DFT results

intermediate 2 of the Si(OH)2F-OSiH3 + OH⁻ reaction in water (Si–O scission, cluster model of SiO2), 6 further explicit waters, etchant at 1 mol/L, associative path; at this point: adduct
functional: B3LYP-D4/C-PCM
d(Si–O) for the bond to the leaving group: 1.660 angstrom